r²SCAN run on Sc2TiGa9 (space group P4/mmm), neutral Sc interstitial, 24-atom cell finished: largest shift of a host atom = 0.486 Å
r²SCAN run on RhY6Te2 (space group P31m, no. 157), neutral Te_i center, 27-atom cell finished: largest shift of a host atom = 0.817 Å
GGA-PBEsol run on AgIr2LiO6 (space group R3, no. 146), neutral V_Ir center (site 1 of 2), 40-atom cell (remark: doubtful: a reported test of magnetic order or of stability may not show what is said of it) finished: largest shift of a host atom = 1.050 Å
r²SCAN run on Ti2Ba2O5 (space group P4/mmm, no. 123), neutral Ti_i center, 36-atom cell finished: largest shift of a host atom = 0.956 Å
r²SCAN run on TaV2Mn3 (space group P4/mmm), neutral B interstitial, 24-atom cell finished: largest shift of a host atom = 0.247 Å
r²SCAN run on YTe2 (space group P4/nmm, no. 129), neutral N_i center, 24-atom cell finished: largest shift of a host atom = 0.755 Å
r²SCAN run on Sn4Au3CaBa2 (space group P-4m2, no. 115), neutral O_i center, 30-atom cell finished: largest shift of a host atom = 1.060 Å
GGA-PBEsol run on NbGaF6 (space group P312), neutral Ga interstitial, 24-atom cell finished: largest shift of a host atom = 0.734 Å
r²SCAN run on Ga3Ca3Si (space group P-1, no. 2), neutral V_Ga center (next to 2 Ga), 28-atom cell finished: largest shift of a host atom = 0.268 Å
GGA-PBEsol run on EuRbAsS3 (space group P21/c, no. 14), neutral Rb_i center, 24-atom cell finished: largest shift of a host atom = 2.419 Å
r²SCAN run on Al2Ga4Ca3 (space group C2/m, no. 12), neutral C_i center, 27-atom cell finished: largest shift of a host atom = 0.418 Å
r²SCAN run on AlPtMo6 (space group P-4m2, no. 115), neutral O_i center, 32-atom cell finished: largest shift of a host atom = 0.258 Å
r²SCAN run on AlAu2Y3 (space group P4/mmm, no. 123), neutral B_i center, 24-atom cell finished: largest shift of a host atom = 0.265 Å
GGA-PBEsol run on ULi2S3 (space group C2/m, no. 12), neutral S_i center, 36-atom cell finished: largest shift of a host atom = 0.738 Å
GGA-PBEsol run on Ce3CoAlS7 (space group P63), neutral F interstitial, 24-atom cell finished: largest shift of a host atom = 0.315 Å
GGA-PBEsol run on PdGdKO3 (space group C2/m, no. 12), neutral V_O center (next to 1 Pd), 36-atom cell finished: largest shift of a host atom = 0.523 Å